Calculated properties

crystal	space group	system	method	result
Pb1 V3	Pm-3n, No. 223	on the lattice of V3Pt	mBEEF	density of states within about 0.2 eV of the Fermi level 1.163 states/eV per atom
Ti4 Zn3	P6/mmm, No. 191	-	r2SCAN	density of states within about 0.2 eV of the Fermi level 1.164 states/eV per atom
Ag1 Mo4 Pt3	Cmm2, No. 35	-	OFR2	density of states within about 0.2 eV of the Fermi level 0.683 states/eV per atom
Ag1 Pd1 Pt1 Sb1	F-43m, No. 216	-	LDA	density of states within about 0.2 eV of the Fermi level 0.398 states/eV per atom; mean Fermi velocity 7.163 10⁵ m/s
Cd1 Sn1 Te4 Zn2	C2/m, No. 12	+3% biaxial strain in the (010) plane, other dimensions held	r2SCAN+SOC	density of states within about 0.2 eV of the Fermi level 0.155 states/eV per atom
Ni1 Zn3	I4/mmm, No. 139	-	WC	density of states within about 0.2 eV of the Fermi level 0.283 states/eV per atom; mean Fermi velocity 8.015 10⁵ m/s
ordered YAs$_{0.75}$Sb$_{0.25}$	Cmmm, No. 65	on the lattice of Sc4As3Sb	r2SCAN	density of states within about 0.2 eV of the Fermi level 0.104 states/eV per atom
Ge2In2Te5	P-3m1	-	SOGGA	density of states within about 0.2 eV of the Fermi level 0.240 states/eV per atom
α-Sn	Fd-3m, No. 227	+1% biaxial strain in the (111) plane	r2SCAN	density of states within about 0.2 eV of the Fermi level 0.039 states/eV per atom; energy relative to the unstrained cell 2.009 meV/atom; mean in-plane stress, positive in tension 0.882 GPa
TaZrCN	Pmm2	-	r2SCAN+D3(BJ)-ATM+SOC	density of states within about 0.2 eV of the Fermi level 0.228 states/eV per atom
Ag4IrCu	I422	-	PBEsol	density of states within about 0.2 eV of the Fermi level 0.528 states/eV per atom; Drude plasma energy (mean over directions) 3.549 eV; Drude plasma energy (in the basal plane) 3.502 eV; Drude plasma energy (along c) 3.641 eV; resistivity times mean free path, ρλ (mean over directions) 18.42 10⁻¹⁶ Ω m²; resistivity times mean free path, ρλ (in the basal plane) 18.38 10⁻¹⁶ Ω m²
L12 Ni$_{3}$Si	-	+2% uniaxial strain along [110], other dimensions held	AM05	density of states within about 0.2 eV of the Fermi level 0.572 states/eV per atom; mean Fermi velocity 1.477 10⁵ m/s
NiAs-type AlAs	-	-2.4% biaxial strain in the (0001) plane	r2SCAN-L	density of states within about 0.2 eV of the Fermi level 0.223 states/eV per atom; mean Fermi velocity 5.749 10⁵ m/s; mean in-plane stress, positive in tension -3.749 GPa
Al2 Cu1 Ru1	Cmme, No. 67	-	WC	density of states within about 0.2 eV of the Fermi level 0.481 states/eV per atom
Mo1 S3 Te1 Zr1	P3m1, No. 156	at 4 GPa	rVV10	density of states within about 0.2 eV of the Fermi level 0.470 states/eV per atom; spin polarisation near the Fermi level 43.68 %; largest spin moment on one atom 0.281 μB
Co1 Ru1 Si3 V1	R3m, No. 160	at 3 GPa	HSE06	density of states within about 0.2 eV of the Fermi level 0.381 states/eV per atom
Al1 Ba2 Cd2 Ga1 Zn4	Amm2, No. 38	-	r2SCAN	density of states within about 0.2 eV of the Fermi level 0.444 states/eV per atom
Mg2AuN	R-3m	-	WC	density of states within about 0.2 eV of the Fermi level 0.179 states/eV per atom; mean Fermi velocity 5.650 10⁵ m/s
Al3 Nb1 Ti2	Cmmm, No. 65	-	HSE06	density of states within about 0.2 eV of the Fermi level 0.479 states/eV per atom; shear modulus (Hill average) 84.21 GPa; Young's modulus (Hill average) 208.8 GPa; Poisson's ratio (Hill average) 0.240; longitudinal speed of sound in a polycrystal 7.296 km/s; transverse speed of sound in a polycrystal 4.267 km/s
Au2 In1 Zr1	Pmmm, No. 47	-	r2SCAN	density of states within about 0.2 eV of the Fermi level 0.546 states/eV per atom; Drude plasma energy (mean over directions) 6.016 eV; resistivity times mean free path, ρλ (mean over directions) 10.29 10⁻¹⁶ Ω m²
antiperovskite La$_{3}$InO	Pm-3m, No. 221	-	HSE06	density of states within about 0.2 eV of the Fermi level 0.405 states/eV per atom; shear modulus (Hill average) 42.63 GPa; Young's modulus (Hill average) 106.5 GPa; elastic constant C11 128.7 GPa; elastic constant C12 41.81 GPa; elastic constant C44 42.10 GPa
HfRh2Zn	Fm-3m	-	HSE06	density of states within about 0.2 eV of the Fermi level 0.115 states/eV per atom
Al1 Cu2 Pt2	I4/mmm, No. 139	on the lattice of Co2Cu2Al	LDA	density of states within about 0.2 eV of the Fermi level 0.234 states/eV per atom
Co1 Cu1 Ga1 Zn1	F-43m, No. 216	-	r2SCAN	density of states within about 0.2 eV of the Fermi level 0.242 states/eV per atom; mean Fermi velocity 8.579 10⁵ m/s; spin polarisation near the Fermi level -1.94 %; largest spin moment on one atom 1.466 μB